DFT results

- Ca8Co [Fm-3m]: r2SCAN meta-GGA cell volume per atom 38 A^3/atom
- TiCu2Al [P6_3/mmc], (0001) biaxial strain, ε = -1.5%: EAM (force field) strain energy per atom 3.472 meV per atom, average of the two in-plane principal stresses (tension taken as positive) -2.468 GPa
- Ni5CuSb2 [R-3m]: PET-OMat-S (machine-learned potential) cell volume per atom 13 A^3/atom
- Ga2Al4P3As3 [Cm]: N12 (remark: doubtful: it includes the strain energy of another functional's geometry) ΔH_f -0.4 eV atom⁻¹
- Ni3Au3Sn2 [Pm], +0.8% biaxial strain in the (001) plane: r2SCAN meta-GGA largest Sn–ligand distance in the first coordination shell 3.184 angstrom, strain along the (001) plane normal -1.295 %
- TaMo2N3 [R32]: DFT (PBEsol) ΔH_f -0.8 eV atom⁻¹
- Ti3SiB [Cmcm], 6 GPa: r2SCAN meta-GGA cell volume per atom 14 A^3/atom
- Ta2WPtSe8 [P-6m2]: DFT-LDA (remark: doubtful: it includes the strain energy of another functional's geometry) ΔH_f -0.5 eV atom⁻¹
- WTi2Al3 [Amm2], uniaxial [001] strain of -2.4%: r2SCAN meta-GGA cell volume per atom 16 A^3/atom
- BaCrPO6 [P312]: MACE-MPA-0 (machine-learned potential) (remark: without LO-TO splitting) highest Γ-point phonon frequency 710 cm-1
- Ag2InSeS2 [Cc], (001) biaxial strain, ε = +1%: WC (remark: doubtful: the average over energy may be far from the value at the Fermi level itself, and can even change the other way) near-Fermi-level density of states (DOS, window half-width ≈ 0.4 eV) 0.487 states/eV per atom
- LiHfCoGe [F-43m], fixed LiHfIrGe cell: WC calculated direct gap E_g,dir 1.656 eV